DFT results

Task: estimate the r2SCAN+D4 result for a Li(i)⁰ center in BiSBr (space group No. 11) (24-atom simulation cell, with respect to the elemental phases).
Answer: formation energy -1.18 eV

Q: What does HSE12s give for Ag2W5 (100) (space group No. 12) (thickness t = 9.2 Å)?
A: The density of states within about 0.2 eV of the Fermi level is 0.484 states/eV per atom.

Q: What does r2SCAN+rVV10 give for Pt5Se9Te (space group No. 1)?
A: The lattice constant a is 3.766 Å, the lattice constant b is 6.457 Å and the lattice constant c is 14.05 Å.

Task: estimate the DFT (r2SCAN) result for a V(Ga)⁰ center (site 4 of 5) in Al2Ga5As6Sb (space group No. 160) (42-site supercell).
Answer: mean outward shift of the defect site's first shell of neighbours -0.181 Å and largest shift of a host atom 0.203 Å

Q: What does hybrid DFT (HSE06) give for AlGa2InAs4 (space group No. 82)?
A: The theoretical band gap is 1.43 eV.

Task: estimate the PBEsol+DMFT result for Ba8Ga3FeSe4 (space group Cm).
Answer: largest lasting moment of a d shell in the paramagnet 2.529 μB and largest instantaneous moment of a d shell 2.676 μB

Q: What does DFT (r2SCAN) give for a V(Ge)⁰ center (site 3 of 7) in SiGe (space group No. 1) (silicon-rich, 28 atoms/cell)?
A: The formation energy is 3.73 eV.

Q: What does hybrid DFT (HSE06) give for PtSrBaSi (11-20) (space group No. 160) (thickness t = 10.7 Å) (remark: doubtful: it includes the strain energy of another functional's geometry)?
A: The surface energy is 0.59 J/m2.

Q: What does DFT (PBEsol) give for ScPd4As2 (space group P42/mnm) (remark: without LO-TO splitting)?
A: The highest zone-center phonon frequency is 250 cm-1.

Q: What does hybrid DFT (HSE06) give for a V(Ag)⁰ center (site 9 of 9) in Ag9BS6 (space group No. 1) (32-atom simulation cell, with respect to the elemental phases) (remark: doubtful: it includes the strain energy of another functional's geometry)?
A: The formation energy is 0.78 eV.

Q: What does DFT (r2SCAN) give for Ni substituting for Cu (site 2 of 2) in Cu2SnS3 (space group Cc) (1 in 12) (remark: doubtful: the moment doesn't fit the electron count, so bands are partly filled on this k-mesh)?
A: The theoretical gap between filled and empty levels is 0.000 eV.

Task: estimate the r2SCAN+D3(BJ) result for a V(As)⁰ center in Ga2In2P3As (space group No. 42) (32-atom simulation cell, with respect to the elemental phases) (remark: doubtful: it includes the strain energy of another functional's geometry).
Answer: formation energy 3.01 eV

Task: estimate the HISS result for body-centered cubic V (11-20) (thickness t = 10.7 Å).
Answer: work function 5.02 eV
Experimentally, V (Im-3m) has a work function of 4.11 eV (mean of literature values).

Q: What does DFT (r2SCAN) give for the (110) surface of HfIr5Al4 (space group P4/mmm) (8.4 Å film)?
A: The mean distance to the nearest neighbour is 2.582 Å, the distance between the film's outermost nuclei is 6.796 Å and the shortest distance between two atoms is 2.511 Å.

Q: What does DFT (r2SCAN) give for a Ge(Fe) center in NbFeSr2O6 (space group No. 225) (substituted fraction x = 1/4)?
A: The substitution energy is -0.10 eV.

Task: estimate the TASK result for AlIn2As2Sb (010) (space group No. 8) (thickness t = 8.6 Å).
Answer: ionization energy 5.12 eV

Q: What does hybrid DFT (HSE06) give for Rh substituting for Ti in L12 TiIr3 (space group Pm-3m) (1 in 8)?
A: The density of states within about 0.4 eV of the Fermi level is 0.476 states/eV per atom.

Q: What does DFT (PBEsol) give for Hg substituting for Ga in GaAl2P3 (space group P21) (1 in 4)?
A: The theoretical widest gap near the Fermi level is 1.318 eV and the theoretical gap between filled and empty levels is 0.000 eV.

Q: What does OFR2 give for a V(Pt)⁰ center (site 1 of 4) in GaPt9Mg2 (space group No. 123) (24-site supercell)?
A: The density of states within about 0.4 eV of the Fermi level is 0.753 states/eV per atom.

Q: What does hybrid DFT (HSE06) give for GdCuGa3 (space group I4mm)?
A: The theoretical band gap is 0.00 eV.

Task: estimate the DFT (PBEsol) result for the (100) surface of ZrTaAg (space group P4/nmm) (5.1 Å film).
Answer: work function 3.72 eV

Q: What does DFT (r2SCAN) give for Al8C3N4 (space group No. 166)?
A: The lattice constant a is 3.213 Å and the lattice constant c is 55.37 Å.
In experiments on it, a = 3.211, c = 55.08 Å (21R).

Q: What does DFT (LDA) give for a V(Li)⁰ center in Nb4SrLi3O12 (space group No. 204) (40-atom simulation cell, with respect to the elemental phases) (remark: doubtful: it includes the strain energy of another functional's geometry)?
A: The formation energy is 2.68 eV.

Task: estimate the DFT (r2SCAN) result for Au2Ag7Sn3 (space group Amm2) (remark: doubtful).
Answer: density of states within about 0.4 eV of the Fermi level 0.297 states/eV per atom

Q: What does DFT (LDA) give for a Bi(Sn) center (next to 1 Ge and 3 Sn) in Sn5Ge4Si3 (space group No. 8) (substituted fraction x = 1/15)?
A: The density of states within about 0.4 eV of the Fermi level is 0.234 states/eV per atom.

Task: estimate the DFT (r2SCAN) result for Ti2TaSi3 (100) (space group No. 10) (thickness t = 5.6 Å).
Answer: work function 3.50 eV

Task: estimate the r2SCAN+SOC result for GaRuMg (space group No. 38) (remark: doubtful: it includes the strain energy of another functional's geometry).
Answer: formation energy -0.26 eV/atom

Q: What does DFT (r2SCAN) give for an O(i)⁰ center in cubic TaC (carbon-rich, 32 atoms/cell) (remark: doubtful)?
A: The formation energy is 2.11 eV.

Task: estimate the DFT (r2SCAN) result for a V(In)⁰ center (site 1 of 2) in AlGa2In3Sb6 (space group No. 3) (24-site supercell).
Answer: theoretical widest gap near the Fermi level 0.222 eV and theoretical gap between filled and empty levels 0.000 eV

Q: What does DFT (r2SCAN) give for a Cd(Mg) center in SnFe3Mg2 (space group No. 166) (substituted fraction x = 1/8) (remark: doubtful: it includes the strain energy of another functional's geometry)?
A: The substitution energy is 0.42 eV.

Q: What does DFT (PBEsol) give for BaLi2As2 (100) (space group No. 139) (thickness t = 9.0 Å)?
A: The ionization energy is 2.81 eV.

Q: What does hybrid DFT (HSE06) give for perovskite LuGaO3 (space group Pnma)?
A: The lattice constant a is 5.498 Å, the lattice constant b is 7.504 Å, the lattice constant c is 5.187 Å, the density is 9.084 g/cm³, the mean distance to the nearest neighbour is 2.017 Å and the shortest distance between two atoms is 1.971 Å.
As measured, LuGaO3 (phase not stated) has a density of 8.8 g/cm³.